{"formula": "amorphous InGaZnO4 of low density (5.24 g/cm³)", "case": "O atom (bonded to 1 In, 1 Ga and 2 Zn; 3.29 Å from the defect) at an O vacancy (charge 0; the missing O was bonded to 1 Ga and 2 Zn; nearest metals Ga at 1.4 Å, Zn at 1.6 Å, Zn at 2.4 Å, Zn at 3.2 Å and In at 3.5 Å)", "xc": "r²SCAN", "remark": "such values missed their lab check; a learned potential made the glass", "¹⁷O NMR quadrupolar coupling parameter C_Q [MHz]": 1.53, "EFG asymmetry parameter η": 0.26}